According to r²SCAN, a (010) slab of lanthanum platinum germanide (La3Pt4Ge2) (space group C2/m) (d_slab = 8.6 Å) (remark: doubtful: it includes the strain energy of another functional's geometry) has an E_surf of 1.23 J/m2. At the r²SCAN+SOC level, a (110) slab of intermetallic ScPtAgIn (space group F-43m) (d_slab = 9.3 Å) (remark: doubtful) shows a mean density of states in a window of roughly ±0.2 eV centred on E_F of 0.512 states/eV per atom. According to r²SCAN-L, intermetallic WCuAl (space group P3112) has a mean density of states in a window of roughly ±0.2 eV centred on E_F of 0.597 states/eV per atom. According to r²SCAN+D3(BJ), a sheet of TaPdNiTe3 (space group P21/m) (2 layers) has an electron work function of 4.67 eV. At the PET-OMat-S (machine-learned potential) level, mercury zinc telluride (HgZn2Te3) (space group P3m1) shows a volume per atom of 31.9 A^3/atom. According to r²SCAN+SOC, a neutral H interstitial in CsCl-type CaPd (space group Pm-3m) (32-atom cell) has a mean density of states in a window of roughly ±0.4 eV centred on E_F of 0.336 states/eV per atom. According to r²SCAN+rVV10+SOC, a (110) slab of intermetallic Li8Pb3 (space group C2/m) (d_slab = 4.0 Å) has a calculated bandgap of 0.00 eV. According to mBEEF, intermetallic Mg3LaY2Ir3 (space group Amm2) has a mean density of states in a window of roughly ±0.2 eV centred on E_F of 0.491 states/eV per atom. According to r²SCAN+SOC, Br substituting for Se (next to 1 Mo and 2 W) in W2TiMoSe8 (space group Pmm2) (1 in 16) has a mean density of states in a window of roughly ±0.4 eV centred on E_F of 0.344 states/eV per atom. According to r²SCAN+D3(BJ), GeC (space group P-6m2) has a calculated bandgap of 0.74 eV. At the r²SCAN level, a substitutional Sn impurity at the Ge site (SnGe) (site 5 of 5) in Ge13Si (space group R3) (site fraction 1/52) shows a lattice parameter a of 10.61 Å, a lattice parameter c of 9.824 Å, a ⟨d_NN⟩ (dopant site, 4-fold coordination) of 2.586 Å and a relative change in volume per atom of 0.883 %. At the GGA-PBEsol level, a (100) thin film of intermetallic Pt3Ni (ca. 8 Å thick, outermost nickel exchanged for tungsten) shows an electron work function of 5.55 eV.